Simulation summary

Task: estimate the DFT (PBEsol) result for FeB-type MnB [Pnma, #62] (+4.5% biaxial strain in the (001) plane, other dimensions held).
Answer: electronic density of states near the Fermi level (within about 0.2 eV) 0.445 states/eV per atom, spin polarization ratio near the Fermi energy 21.44 %, maximum local spin moment 2.002 Bohr magnetons and average in-plane normal stress (+ tensile, − compressive) 24.73 GPa

Task: estimate the DFT (PBEsol) result for L21 Zn$_2$AgAu (on the lattice of AuCuZn2).
Answer: electronic density of states near the Fermi level (within about 0.2 eV) 0.221 states/eV per atom and average v$_F$ 14.68 10⁵ m/s

Task: estimate the DFT (PBE) result for alpha-WP$_2$ (-2.4% uniaxial strain along [001]).
Answer: electronic density of states near the Fermi level (within about 0.2 eV) 0.333 states/eV per atom, strain-induced change in total energy 7.749 meV/atom and σ (uniaxial, tension positive) -6.611 GPa

Task: estimate the optB86b-vdW result for a nanosheet of TaSe$_2$.
Answer: electronic density of states near the Fermi level (within about 0.2 eV) 0.614 states/eV per atom

Q: What does DFT (LDA) give for cubic AgAuCd$_2$ [Fm$\bar{3}$m, #225]?
A: The electronic density of states near the Fermi level (within about 0.2 eV) is 0.239 states/eV per atom and the average v$_F$ is 14.79 10⁵ m/s.

Q: What does DFT (r2SCAN) give for cubic Sn$_7$C [P$\bar{4}$3m, #215]?
A: The electronic density of states near the Fermi level (within about 0.2 eV) is 0.258 states/eV per atom.

Task: estimate the DFT (PBE) result for cubic Sn$_3$ZnTe$_4$ [Pm$\bar{3}$m, #221] (remark: doubtful).
Answer: electronic density of states near the Fermi level (within about 0.2 eV) 0.133 states/eV per atom

Task: estimate the DFT (PBE) result for tetragonal AuFe$_3$La$_2$Si$_4$ [P$\bar{4}$m2, #115] (remark: not the ground state).
Answer: electronic density of states near the Fermi level (within about 0.2 eV) 0.696 states/eV per atom, spin polarization ratio near the Fermi energy 13.25 % and maximum local spin moment 1.314 Bohr magnetons

Q: What does DFT (PBE) give for TiSe2 [P-3m1] (on the lattice of HfSe2) (remark: doubtful)?
A: The electronic density of states near the Fermi level (within about 0.2 eV) is 0.245 states/eV per atom.

Task: estimate the PBE+D3(BJ) result for trigonal ReSSe [P$\bar{3}$m1, #164].
Answer: electronic density of states near the Fermi level (within about 0.2 eV) 0.631 states/eV per atom, isotropic shear modulus μ (Hill approximation) 30.35 GPa, Hill Young's modulus E$_H$ 76.74 GPa, elastic modulus C$_{11}$ 131.0 GPa, elastic modulus C$_{12}$ -2.63 GPa and elastic modulus C$_{13}$ 41.37 GPa

Q: What does LAK give for tetragonal Fe$_2$SrAs$_2$ [I4/mmm, #139] (remark: doubtful)?
A: The electronic density of states near the Fermi level (within about 0.2 eV) is 0.581 states/eV per atom.

Q: What does DFT (PBEsol) give for rhombohedral Al$_3$Pt [R$\bar{3}$m, #166] (on the lattice of NiAl3)?
A: The electronic density of states near the Fermi level (within about 0.2 eV) is 0.302 states/eV per atom and the average v$_F$ is 7.559 10⁵ m/s.

Task: estimate the DFT (PBEsol) result for In2Bi [P63/mmc] (remark: doubtful).
Answer: electronic density of states near the Fermi level (within about 0.2 eV) 0.398 states/eV per atom

Task: estimate the DFT (PBE) result for Li2Fe2PAs [P4mm].
Answer: electronic density of states near the Fermi level (within about 0.2 eV) 0.564 states/eV per atom

Q: What does LAK give for trigonal Pt$_2$Si$_3$ [P$\bar{3}$m1, #164]?
A: The electronic density of states near the Fermi level (within about 0.2 eV) is 0.391 states/eV per atom.

Task: estimate the DFT (LDA) result for trigonal MoHfN$_2$ [P$\bar{3}$m1, #164].
Answer: electronic density of states near the Fermi level (within about 0.2 eV) 0.302 states/eV per atom

Task: estimate the DFT (r2SCAN) result for Ti2Ta2Ru5Al [Amm2] (-1% uniaxial strain along [001]) (remark: doubtful).
Answer: electronic density of states near the Fermi level (within about 0.2 eV) 0.286 states/eV per atom

Task: estimate the DFT (PBEsol) result for orthorhombic GaBiPAs [Pmm2, #25].
Answer: electronic density of states near the Fermi level (within about 0.2 eV) 0.293 states/eV per atom and average v$_F$ 5.244 10⁵ m/s

Task: estimate the DFT (r2SCAN) result for AgCu2Al [R-3m] (at 16 GPa).
Answer: electronic density of states near the Fermi level (within about 0.2 eV) 0.247 states/eV per atom

Q: What does PW91 give for orthorhombic Ta$_2$TiSi$_6$ [C222, #21]?
A: The electronic density of states near the Fermi level (within about 0.2 eV) is 0.243 states/eV per atom.

Q: What does DFT (PBE) give for rhombohedral CoRuSi$_4$ [R$\bar{3}$m, #166] (at 7.5 GPa)?
A: The electronic density of states near the Fermi level (within about 0.2 eV) is 0.339 states/eV per atom.

Q: What does DFT (PBE) give for MgPtO2 [R-3m] (+3% uniaxial strain along [11-20])?
A: The electronic density of states near the Fermi level (within about 0.2 eV) is 0.845 states/eV per atom, the average v$_F$ is 2.470 10⁵ m/s, the strain-induced change in total energy is 3.131 meV/atom and the σ (uniaxial, tension positive) is 2.897 GPa.

Q: What does rSCAN give for orthorhombic Mo$_2$Re$_2$TaP$_5$ [Amm2, #38]?
A: The electronic density of states near the Fermi level (within about 0.2 eV) is 0.476 states/eV per atom.

Q: What does r2SCAN+SOC give for tetragonal W$_2$MoN$_3$ [I4/mmm, #139] (at 6 GPa)?
A: The electronic density of states near the Fermi level (within about 0.2 eV) is 0.300 states/eV per atom.

Q: What does r2SCAN+rVV10 give for tetragonal NbO$_2$ [I4$_1$/amd, #141]?
A: The electronic density of states near the Fermi level (within about 0.2 eV) is 0.246 states/eV per atom.

Task: estimate the DFT (PBE) result for cubic NbZr$_3$N$_4$ [Pm$\bar{3}$m, #221].
Answer: electronic density of states near the Fermi level (within about 0.2 eV) 0.385 states/eV per atom

Task: estimate the revTPSS result for TiAl3-type Pd$_3$V (remark: not the ground state).
Answer: electronic density of states near the Fermi level (within about 0.2 eV) 0.785 states/eV per atom, average v$_F$ 3.093 10⁵ m/s, spin polarization ratio near the Fermi energy 29.38 % and maximum local spin moment 0.519 Bohr magnetons

Task: estimate the r2SCAN+rVV10 result for trigonal IrTe$_2$ [P$\bar{3}$m1, #164].
Answer: electronic density of states near the Fermi level (within about 0.2 eV) 0.561 states/eV per atom and average v$_F$ 5.949 10⁵ m/s

Task: estimate the RPBE result for TmZn [Pm-3m].
Answer: electronic density of states near the Fermi level (within about 0.2 eV) 3.549 states/eV per atom, average v$_F$ 0.861 10⁵ m/s, spin polarization ratio near the Fermi energy -80.65 % and maximum local spin moment 1.575 Bohr magnetons

Task: estimate the rVV10 result for tetragonal CsO2 [I4/mmm].
Answer: electronic density of states near the Fermi level (within about 0.2 eV) 2.116 states/eV per atom and average v$_F$ 0.970 10⁵ m/s

Task: estimate the WC result for B2 ScMg.
Answer: electronic density of states near the Fermi level (within about 0.2 eV) 1.238 states/eV per atom, average v$_F$ 3.185 10⁵ m/s, isotropic shear modulus μ (Hill approximation) 29.42 GPa, Hill Young's modulus E$_H$ 74.06 GPa, elastic modulus C$_{11}$ 65.75 GPa and elastic modulus C$_{12}$ 43.81 GPa

Q: What does DFT (PBEsol) give for hexagonal Co$_4$GeTi [P$\bar{6}$m2, #187] (at 20 GPa)?
A: The electronic density of states near the Fermi level (within about 0.2 eV) is 0.938 states/eV per atom.